Calculations on C8H12N6O6 (P21/c) with r2SCAN+rVV10 shifted to the HSE06 gap yield an index of refraction n for 589 nm light of 4.66.
Calculations on SrIr2O6 (strontium iridium oxide) (P-31m) with r²SCAN yield an electric field gradient V_zz at Ir of 5.95 ×10²¹ V/m² and an iridium electric field gradient (EFG) asymmetry parameter of 0.68.
Calculations on intermetallic Pd5Pt4Ga4 (I4/m) with r²SCAN yield an electric field gradient V_zz at Pt of -2.42 ×10²¹ V/m² and a platinum electric field gradient (EFG) asymmetry parameter of 0.20.
Calculations on electrons as charge carriers in La3AgGeS7 (P6_3) with HSE06 + SOC yield a S (300 K, doping 1e+21 cm⁻³) of -30 μV K⁻¹.
Calculations on Tm3U2O10 (thulium uranium oxide) (C2/m) with r2SCAN+U shifted to the HSE06 gap yield a RI (long-wavelength limit) of 2.48, a high-frequency dielectric constant of 6.26, an index of refraction n for 589 nm light of 2.14, a double refraction at long wavelengths of 0.681, a 589 nm birefringence of 0.470 and a photon energy at which the direct absorption coefficient reaches 1 μm⁻¹ of 1.76 eV.
Calculations on YVMnSi2 (I-4m2) with r2SCAN + SOC yield an orbital contribution to the Y magnetic moment with spins oriented along the c axis of -0.005 μ_B, an orbital contribution to the Mn magnetic moment with spins oriented along the c axis of 0.016 μ_B, an orbital contribution to the Y magnetic moment with spins oriented along the a axis of -0.007 μ_B and an orbital contribution to the Mn magnetic moment with spins oriented along the a axis of 0.014 μ_B.
With r2SCAN shifted to the HSE06 gap, we obtain for Rb3NaCu2F9 (rubidium sodium copper fluoride) (P-3m1) an index of refraction n for 589 nm light of 1.31.
Calculations on Zn4InGaO7 (zinc indium gallium oxide) (P6_3/mmc) with r2SCAN + SOC yield an undoped electrical conductivity over relaxation time along the a axis at 900 K of 0.00079 ×10¹⁸ per Ω m s.